DFT results

## a Si dangling bond (backed by three Si) near the interface of HfSiO4 on Si(001), 0.5 Å into the Si from interface 2, the lower (001) face of Si against HfSiO4, total charge 0, reaction: Si• + H2O → Si-OH + H
HSE06 + transition-state theory with a kT/h prefactor results
remark: one path at one site in one model; the released atom ends up bonded, not free; an end point may not be fully relaxed; more than one step, with one saddle converged; not checked against measurements
log10(k<sub>reverse</sub> [s⁻¹]) at 125 °C, incl. ZPE: 0.7
log10(k<sub>reverse</sub> [s⁻¹]) at 400 °C, incl. ZPE: 5.9

## silicon dangling bond back-bonded to three silicon atoms near the interface of Al<sub>2</sub>O<sub>3</sub> with Si(001), 0.9 Å into the Si from interface 1, the upper (001) face of Si against Al2O3, total charge +1, reaction: Si-H → bare Si + H in a nearby bond
r²SCAN + transition-state theory with a kT/h prefactor results
remark: one path at one site in one model; the products have a lower arrangement; the same calculation in HSE06 missed its lab check
log10(k<sub>reverse</sub> [s⁻¹]) at 125 °C, incl. ZPE: 8.8
log10(k<sub>reverse</sub> [s⁻¹]) at 400 °C, incl. ZPE: 10.7

## C dangling bond (backed by three Si, a C adatom over a second-layer C) near the interface of SiO2 on the polar faces of 4H-SiC (model 2), 0.5 Å into the amorphous SiO2 from interface 1, the Si face, (0001), of 4H-SiC against SiO2, total charge 0, reaction: C• + H2 → C-H + H
RPBE + transition-state theory with a kT/h prefactor results
remark: one path at one site in one model; the released atom ends up bonded, not free; the same calculation in HSE06 missed its lab check
log10(k<sub>reverse</sub> [s⁻¹]) at 125 °C, incl. ZPE: -17.1
log10(k<sub>reverse</sub> [s⁻¹]) at 400 °C, incl. ZPE: -4.6

## a Si dangling bond (backed by two Si and one Ge) near the interface of SiO2 on Si0.75Ge0.25(110) strained to Si, 0.8 Å into the Si0.75Ge0.25 from interface 2, total charge +1, reaction: Si-H → bare Si + H in a nearby bond
r²SCAN + transition-state theory with a kT/h prefactor results
remark: one path at one site in one model; the products have a lower arrangement; the same calculation in HSE06 missed its lab check
log10(k<sub>reverse</sub> [s⁻¹]) at 125 °C, incl. ZPE: 6.5
log10(k<sub>reverse</sub> [s⁻¹]) at 400 °C, incl. ZPE: 9.3